Calculated properties

## Cl adatom on Co/Si-terminated CoSi(100) at an initial Si adatom coverage of 13.7 nm⁻², slab area 1.17 × 10⁻¹⁴ cm² per cell
r2SCAN+rVV10//rev-vdW-DF2 results
remark: the same calculation in rev-vdW-DF2 missed its lab check on clean surfaces; the slab's lower magnetic state isn't used
binding energy to the surface (negative if bound): -3.76 eV
change in E_ads with respect to the pristine surface (positive = less strongly bound): -0.21 eV

## p(2×2)-reconstructed Si(100) slab (initially adsorbate-free, tilted dimers) with Cl added at a surface density of 10.2 nm⁻², recoil ejection of Si from the surface, kick along the outward normal to the Si atom and not to its ligands, which has 1 Si-Si and 3 Si-Cl bonds to the surface or its ligands and lies 1.03 Å below the highest atom, 1.18 nm² cell at 0 K
PBEsol on r2SCAN geometries results
remark: the same calculation in r2SCAN missed its lab check on differences between elements' cohesive energies
energy to remove a neutral Si atom to infinity without relaxation: 12.89 eV

## amorphous In-Zn oxide (In:Zn = 5:1), O atom (bonded to 4 In; 3.40 Å from the defect) at interstitial H (charge -1; as H on metal; nearest metals In at 1.7 Å, In at 2.5 Å, In at 3.1 Å, In at 3.3 Å and In at 3.4 Å)
LAK on r2SCAN geometries results
remark: such values missed their lab check; a learned potential made the glass; usually not the lowest form at this charge; includes a lasting rearrangement of the glass
C_Q (e²qQ/h) of ¹⁷O: 2.53 MHz

## oxidation of the Si–Si bond in the silicon cluster model SiH(SiH3)2-SiH3 by HO2⁻ in aqueous solution, 1 extra explicit H2O, 1 M etchant, multistep oxidation
B3LYP-D4/C-PCM results
remark: this method missed its lab check; with so few waters the barrier may be far off
free energy difference at 25 °C between the two points that fix the ωB97M-V barrier (upper minus lower): 41.4 kJ/mol

## hydrolysis of the Si–O bond in the SiO2 cluster model SiF3-OSi(OH)3 by H2O in aqueous solution, +6 explicit H2O, pure H2O, associative
PBE0-D3(BJ)/SMD//B3LYP-D4 results
remark: this method missed its lab check; the vibrations don't confirm a saddle
free energy of the Si–O bond-breaking transition state TS4 relative to the isolated reactants at 25 °C: 15.7 kJ/mol

## amorphous In2O3, O atom (bonded to 4 In; 2.64 Å from the defect) at interstitial H (charge +1; as a hydroxyl; nearest metals In at 2.6 Å, In at 2.6 Å, In at 2.6 Å, In at 2.7 Å and In at 2.8 Å)
r²SCAN results
remark: not checked against measurements; a learned potential made the glass; without the cell's charged background, about 0.2 eV higher per unit of positive charge; with the core hole its sign may differ
O 1s binding energy shift in the initial-state approximation, relative to the O mean in the pristine film: 0.40 eV
initial-state contribution to the O 1s binding energy shift, referenced to the same atom with no defect present: -0.04 eV

## thermal ALD of iridium films on the Ir(211) substrate by sequential exposures to [Ir(acac)3] and H2, doses: 10 Pa for 2 s then 100 Pa for 10 s, with 5 s purges, acac: acetylacetonate
a mean-field microkinetic model on r2SCAN+rVV10//rev-vdW-DF2 (worse than guessing on published processes) results
remark: this model missed its lab check; every site acts as a step edge in the model; the model has no sink for the precursor's carbon, so any that stays limits growth; no growth of Ir; that may be false, as this functional puts deposition too far uphill
net number of Ir atoms deposited per unit area per cycle at 100 °C: 0.00 atoms/nm²

## wurtzite ZnO(10-10) fluorinated to 11.9 F/nm², surface F atom (bonded to Si of the adsorbate; level with the adsorbate-free surface's top heavy atom) beside reacted SiMe3Cl (split into C3H9Si (on F) and Cl (on Zn)), surface coverage 0.75 nm⁻²
PBEsol ΔSCF on r2SCAN+rVV10 geometries results
remark: its lab check passed, but had no case like this; the surface is metastable, as it has a lower form; other products may be lower
binding energy Eb of the fluorine 1s level with respect to the vacuum level of the surface without adsorbates (calibrated to one measured line): 691.98 eV

## the reaction Rh(CH2CHCH2)(CO)2* + O* → Rh(CO)2* + CH2CH(CH2)O* on Rh(211) precovered with 7.5 O per nm², 1.07 nm² cell
RPBE//rev-vdW-DF2 results
remark: the layer rearranges into a higher form than its reference, and a lower one may exist; the barrier may be too low, as DFT didn't follow the whole path; DFT didn't follow the whole path
activation energy relative to the separately adsorbed reactants: 1.87 eV

## clean Pd(111), reacted SiHMe3 (split into C3H9Si (on Pd) and H (on Pd)), surface coverage 0.95 nm⁻²
r2SCAN on r2SCAN+rVV10 geometries results
remark: other products may be lower
work function (WF) of the surface with the adsorbed species: 4.74 eV

## clean a-Al2O3 slab, surface Al atom (bonded to 5 O; 2.4 Å below the adsorbate-free surface's top heavy atom) beside intact adsorbed acetic acid, surface coverage 0.90 nm⁻²
r2SCAN on r2SCAN+rVV10 geometries results
remark: one small patch, and a learned potential made the glass; at best metastable, as a reacted form is lower
Q_Bader of Al (ground state): 2.51 e
QTAIM charge of Al in the presence of the core hole, including the hole's charge: 2.97 e

## otherwise bare InN(10-10), reaction CH3* + H* → CH2* + H2(g) (elimination from an adsorbed fragment; the group's H leaves with the other site's H, and its C atom bonds to that site) at two bonded surface atoms (In-CH3 and N-H), slab model with a 1.61 nm² lateral cell
HSE06-D3(BJ)//r2SCAN+rVV10 results
remark: not checked against measurements; other bonds change too
Ea: 3.82 eV
reverse activation energy from an intermediate: 2.49 eV